HSE06 hybrid DFT run on Ag4Hg2SiGeSe4Te4 [C2] finished: mixing enthalpy with respect to C2 Ag₂HgGeSe₂Te₂ and C2 Ag₂HgSiSe₂Te₂ = 0.774 meV/atom